{"compound": "tetragonal Fe2ZrSc", "space_group": "P4/mmm", "method": "r²SCAN + SOC", "magnetic anisotropy energy density [MJ/m³]": 0.14, "anisotropy energy E_ani [meV per magnetic atom]": 0.031, "μ₀H_a [T]": 0.80, "dimensionless magnetic hardness (κ)": 0.95, "theoretical maximum energy product [kJ/m³]": 40}
{"compound": "In5Pb3", "space_group": "P4/mmm", "method": "r²SCAN", "energy above the hull (EAH) [meV/atom]": 20}